We ran DD-PBE0 on HSE06 geometries on Hf on Zr's site next to Ti on Zr's site in monoclinic ZrO2 (space group P21/c) (charge -1, spin 1/2, about C1 symmetry, nucleus: Zr with 7 O at 2.06 to 2.29 Å, 3.43 Å from the atom with the most spin) (remark: hardly checked against measurements for such a metal; the isotropic part lacks core polarization) and found that its axial ⁹¹Zr hyperfine coupling b (A∥ = a + 2b) is -0.28 MHz.